Calculated properties

Formula	Case	Method	Result
diamond (C)	substitutional Co atom, charge 0, spin 1/2, about C2v symmetry, nucleus: C with 4 C at 1.53 to 1.55 Å, 3.84 Å from the atom with the most spin, mean of 4 alike	PBEsol on HSE06 geometries	¹³C Fermi contact term a 7.85 MHz; axial component b of the carbon-13 hyperfine tensor (A∥ = a + 2b) 1.19 MHz; N↑ − N↓ in the atom's Voronoi cell 0.008 electrons
4H-SiC	Os incorporated on the Si sublattice, 4H polytype, charge -1, spin 1/2, on the hexagonal site of Si, about Cs symmetry, nucleus: C with 3 Si at 1.83 to 1.84 Å and 1 Os at 2.06 Å, 2.06 Å from the atom with the most spin	HSE	¹³C Fermi contact term a 5.71 MHz; axial component b of the carbon-13 hyperfine tensor (A∥ = a + 2b) 4.76 MHz; N↑ − N↓ in the atom's Voronoi cell 0.057 electrons; s contribution to the site's PAW-sphere spin magnetisation 0.001 electrons; p-projected spin magnetization within the atom's PAW sphere 0.019 electrons